Simulation summary

Q: What does HSE06 on r²SCAN geometries give for a Zn atom (bonded to 4 O; 3.11 Å from the defect) at an O vacancy (charge +2; the missing O was bonded to 2 In, 1 Ga and 1 Zn; nearest metals Zn at 2.5 Å, In at 2.5 Å, Ga at 2.7 Å, In at 2.8 Å and Zn at 3.1 Å) in amorphous InGaZnO4 (remark: such values missed their lab check; a learned potential made the glass)?
A: The nuclear quadrupole coupling constant C_Q of ⁶⁷Zn is 23.7 MHz.